InGaZnO4 glass, reaction Ga-O + HBr → Ga-Br + H-O of one molecule with one Ga-O bond, at one 2 Å bond picked for a low transition state, with the attacked Ga bonded to 5 O, and the leaving O to 2 Ga and 2 In at angles of 93°, 100° and 121° to the bond, before the molecule comes by r2SCAN+rVV10 (remark: a learned potential made the glass) → Bader charge of the attacked Ga 1.94 e, Bader charge of the leaving O -1.31 e